Computed values

With DFT (r2SCAN), we obtain for Sr2WO5 (C2/c) an avg. Bader charge (Sr) of 1.63 e, an avg. Bader charge (W) of 3.17 e and an avg. Bader charge (O) of -1.29 e.
Calculations on Bi2MgInO6 (R3) with DFT (r2SCAN) yield an avg. Bader charge (Bi) of 2.03 e, an avg. Bader charge (Mg) of 1.76 e, an avg. Bader charge (In) of 1.93 e and an avg. Bader charge (O) of -1.29 e.
Calculations on LaCuZn3 (Cmcm) with DFT (r2SCAN) yield an avg. Bader charge (La) of 1.51 e, an avg. Bader charge (Cu) of -0.64 e and an avg. Bader charge (Zn) of -0.29 e.
Calculations on Ca3Al2Si4 (C2/m) with DFT (r2SCAN) yield an avg. Bader charge (Ca) of 1.36 e, an avg. Bader charge (Al) of 1.69 e and an avg. Bader charge (Si) of -1.86 e.
With DFT (r2SCAN), we obtain for Ag2CrO4 (silver chromate) (I-42m) an avg. Bader charge (Ag) of 0.80 e, an avg. Bader charge (Cr) of 2.15 e and an avg. Bader charge (O) of -0.94 e.
With DFT (r2SCAN), we obtain for MgGaIO6 (P-31c) an avg. Bader charge (Mg) of 1.79 e, an avg. Bader charge (Ga) of 2.03 e, an avg. Bader charge (I) of 3.67 e and an avg. Bader charge (O) of -1.25 e.
With DFT (r2SCAN), we obtain for CrPt9In2 (P4/mmm) an avg. Bader charge (Cr) of 1.22 e, an avg. Bader charge (Pt) of -0.39 e and an avg. Bader charge (In) of 1.13 e.
Calculations on tavorite-type LiAl(PO4)F with DFT (r2SCAN) yield an avg. Bader charge (Li) of 0.92 e, an avg. Bader charge (Al) of 2.63 e, an avg. Bader charge (P) of 3.91 e, an avg. Bader charge (O) of -1.64 e and an avg. Bader charge (F) of -0.91 e.
With DFT (r2SCAN), we obtain for Au3GaSi (Cmcm) an avg. Bader charge (Au) of -0.62 e, an avg. Bader charge (Ga) of 0.71 e and an avg. Bader charge (Si) of 1.15 e.
With r2SCAN+rVV10, we obtain for La2CuSb4 (P-4m2) an avg. Bader charge (La) of 1.51 e, an avg. Bader charge (Cu) of -0.29 e and an avg. Bader charge (Sb) of -0.69 e.
With DFT (r2SCAN), we obtain for LaIrGa (P63/mmc) an avg. Bader charge (La) of 1.56 e, an avg. Bader charge (Ir) of -1.61 e and an avg. Bader charge (Ga) of 0.05 e.
Calculations on Al8BC5 (R-3m) with DFT (r2SCAN) yield an avg. Bader charge (Al) of 2.33 e, an avg. Bader charge (B) of -3.07 e and an avg. Bader charge (C) of -3.12 e.
With DFT (r2SCAN), we obtain for Ag2Au2Bi (C2/m) an avg. Bader charge (Ag) of 0.13 e, an avg. Bader charge (Au) of -0.38 e and an avg. Bader charge (Bi) of 0.49 e.
Calculations on Ti4GeSi (P4/mcc) with DFT (r2SCAN) yield an avg. Bader charge (Ti) of 0.82 e, an avg. Bader charge (Ge) of -1.56 e and an avg. Bader charge (Si) of -1.73 e.
With DFT (r2SCAN), we obtain for AgGa6Al12 (R-3) an avg. Bader charge (Ag) of -1.43 e, an avg. Bader charge (Ga) of -0.69 e and an avg. Bader charge (Al) of 0.47 e.
Calculations on KSc2F7 (Cmmm) with DFT (r2SCAN) yield an avg. Bader charge (K) of 0.92 e, an avg. Bader charge (Sc) of 2.27 e and an avg. Bader charge (F) of -0.78 e.
With DFT (r2SCAN), we obtain for La3RhGa3Sn2 (P-62m) an avg. Bader charge (La) of 1.39 e, an avg. Bader charge (Rh) of -1.10 e, an avg. Bader charge (Ga) of -0.21 e and an avg. Bader charge (Sn) of -1.20 e.
With DFT (r2SCAN), we obtain for Mg6CrS8 (Fm-3m) an avg. Bader charge (Mg) of 1.71 e, an avg. Bader charge (Cr) of 1.42 e and an avg. Bader charge (S) of -1.46 e.
Calculations on Li2NiCl5 (Cmcm) with r2SCAN+U+rVV10 yield an avg. Bader charge (Li) of 0.91 e, an avg. Bader charge (Ni) of 1.16 e and an avg. Bader charge (Cl) of -0.60 e.
With r2SCAN+rVV10, we obtain for SbTeSe4 (P2/m) an avg. Bader charge (Sb) of 1.07 e, an avg. Bader charge (Te) of 0.88 e and an avg. Bader charge (Se) of -0.49 e.
Calculations on Tl2Sb2OF10 (P2/c) with DFT (r2SCAN) yield an avg. Bader charge (Tl) of 0.94 e, an avg. Bader charge (Sb) of 3.35 e, an avg. Bader charge (O) of -1.25 e and an avg. Bader charge (F) of -0.73 e.
With DFT (r2SCAN), we obtain for La6IrPd2 (P21/c) an avg. Bader charge (La) of 0.94 e, an avg. Bader charge (Ir) of -2.02 e and an avg. Bader charge (Pd) of -1.82 e.
With r2SCAN+U, we obtain for FeGeSbO6 (P-31c) an avg. Bader charge (Fe) of 2.02 e, an avg. Bader charge (Ge) of 2.53 e, an avg. Bader charge (Sb) of 3.07 e and an avg. Bader charge (O) of -1.27 e.
With DFT (r2SCAN), we obtain for MoCr5 (Cmmm) an avg. Bader charge (Mo) of -0.42 e and an avg. Bader charge (Cr) of 0.08 e.
With DFT (r2SCAN), we obtain for Ba2PdAgAl6 (R-3m) an avg. Bader charge (Ba) of 1.19 e, an avg. Bader charge (Pd) of -3.62 e, an avg. Bader charge (Ag) of -1.57 e and an avg. Bader charge (Al) of 0.47 e.
With r2SCAN+rVV10, we obtain for Ba6As2ON (P21/c) an avg. Bader charge (Ba) of 1.21 e, an avg. Bader charge (As) of -1.94 e, an avg. Bader charge (O) of -1.49 e and an avg. Bader charge (N) of -1.86 e.
With DFT (r2SCAN), we obtain for Li3Al2RhO6 (C2/m) an avg. Bader charge (Li) of 0.91 e, an avg. Bader charge (Al) of 2.58 e, an avg. Bader charge (Rh) of 1.24 e and an avg. Bader charge (O) of -1.52 e.
Calculations on MnPt5 (P-62m) with DFT (r2SCAN) yield an avg. Bader charge (Mn) of 1.11 e and an avg. Bader charge (Pt) of -0.22 e.
Calculations on Cr5Ta3N4 (P4mm) with DFT (r2SCAN) yield an avg. Bader charge (Cr) of 0.39 e, an avg. Bader charge (Ta) of 1.68 e and an avg. Bader charge (N) of -1.75 e.
With r2SCAN+U, we obtain for Ba2ScPuO6 (Fm-3m) an avg. Bader charge (Ba) of 1.58 e, an avg. Bader charge (Sc) of 2.10 e, an avg. Bader charge (Pu) of 2.56 e and an avg. Bader charge (O) of -1.30 e.
With DFT (r2SCAN), we obtain for Ag2AuF6 (C2/c) an avg. Bader charge (Ag) of 1.08 e, an avg. Bader charge (Au) of 1.52 e and an avg. Bader charge (F) of -0.61 e.
With DFT (r2SCAN), we obtain for Ca2ScInO (P4/mmm) an avg. Bader charge (Ca) of 1.31 e, an avg. Bader charge (Sc) of 1.38 e, an avg. Bader charge (In) of -2.44 e and an avg. Bader charge (O) of -1.56 e.